Computed values

- monoclinic ReCaSiO5 (No. 15): DFT (r2SCAN) bulk modulus B 133 GPa
- Sn3O2 (P21): r2SCAN+rVV10 atomic volume 21 Å^3/atom
- monoclinic NiCo3Y6 (No. 8): DFT (r2SCAN) elastic shear modulus 23 GPa, Young's modulus of elasticity 61 GPa
- Co3Pt (Pmm2): DFT (r2SCAN) mass per unit volume 12.78 g/cm³, decomposition energy (negative if stable) 71 meV atom⁻¹, E_coh per atom 5.01 eV/atom, electronic DOS g(E_F) 0.67 per eV per atom
- triclinic Cs4NaPbN3S3 (No. 1): DFT (r2SCAN) mass per unit volume 3.95 g/cm³, E_coh per atom 3.31 eV/atom
- orthorhombic CrBeO3 (No. 31), compare: mixture: RPBE V_0 (RPBE) 8.85 Å^3/atom, E_form (GGA-RPBE) -2.041 eV/atom, maximum atomic moment m_max at the RPBE level 1.79 μ_B
- monoclinic TmWO7P (No. 6): r2SCAN+rVV10 (remark: 4f levels left out) calculated minimum direct energy gap 3.27 eV
- triclinic Sn7Se50 (No. 1), NM calculation: r2SCAN+rVV10 calculated band gap 0.2 eV
- monoclinic ScTm3S6 (No. 12): G₀W₀@r2SCAN (remark: 4f levels left out) minimum direct G0W0 band gap (r2SCAN starting point) 3.46 eV, energy difference between the lowest direct and fundamental quasiparticle gaps (G₀W₀, r²SCAN starting point) 0.44 eV
- tetragonal Zn3Sb2 (No. 137), NM calculation: r2SCAN+rVV10 atomic volume 24 Å^3/atom
- monoclinic Au4Cu2La (No. 14): DFT (r2SCAN) magnetization M 0.0 Bohr magnetons per atom
- double perovskite Sc2MnNiO6: r2SCAN+U magnetization M 0.5 Bohr magnetons per atom
- orthorhombic MnCuAsO4 (No. 63), start: HSE06: G₀W₀@HSE06 G0W0 quasiparticle band gap with an HSE06 starting point 2.39 eV, smallest same-spin direct gap from G0W0 on top of HSE06 2.98 eV, spin splitting of the conduction band edge (HSE06+G0W0) 0.00 eV, VBM exchange splitting ΔE_ex (G₀W₀/HSE06) 0.00 eV
- monoclinic Zn2Y2Se5 (No. 8): r2SCAN+rVV10 atomic volume 26 Å^3/atom
- MoMn5C3 (Cm), double counting: fixed, bands: pbesol, kelvin: 600: PBEsol+DMFT at 600 K with a fixed double counting, paramagnetic energy gap from paramagnetic DMFT 0.0 eV, largest dynamically screened local magnetic moment along a single axis in the paramagnetic phase (DMFT) 1.93 μ_B, largest DMFT instantaneous local moment m_inst along the spin quantisation axis 2.65 μ_B
- tetragonal Mn4LuC4 (No. 87): DFT (r2SCAN) atomic volume 11 Å^3/atom
- monoclinic RuInSrO5 (No. 15): r2SCAN+rVV10 largest atomic magnetic moment 1.55 μ_B, volume magnetization μ_0M 0.00 T, energy change from FM to the most stable non-FM ordering -153 meV per magnetic atom
- rhombohedral HoOBr (No. 166): r2SCAN+rVV10 ΔH_f -3.3 eV/atom
- tetragonal InBe2AgTe4 (No. 82): r2SCAN+rVV10 mass per unit volume 5.72 g/cm³, decomposition energy (negative if stable) 22 meV atom⁻¹, E_coh per atom 3.32 eV/atom
- orthorhombic W5SrSi3 (No. 25): DFT (r2SCAN) magnetization M 0.0 Bohr magnetons per atom
- triclinic Li10Fe6VP8O32 (No. 1): r2SCAN+U (remark: the magnetic order is undecided) energy change from FM to the most stable non-FM ordering -14 meV per magnetic atom
- orthorhombic NiRbO2 (No. 64): DFT (r2SCAN) magnetization M 0.0 Bohr magnetons per atom
- orthorhombic CdNaAs (No. 62): DFT (r2SCAN) mass per unit volume 5.14 g/cm³, decomposition energy (negative if stable) -99 meV atom⁻¹, E_coh per atom 2.18 eV/atom
- GeB2Se5 (Cmc21): r2SCAN+rVV10 calculated band gap 1.5 eV